Calculated properties

K2Pb2Se3 (space group C2/m) by DD-PBE0 → calculated smallest direct gap 2.158 eV
NaScO2 (space group I4_1/amd) by r2SCANh → calculated smallest direct gap 4.982 eV
HfZrS2Se2 (space group Cm) by MN12-SX → calculated smallest direct gap 1.532 eV
BaCu2TiS3Se (space group P1) by SCAN0 → calculated smallest direct gap 2.804 eV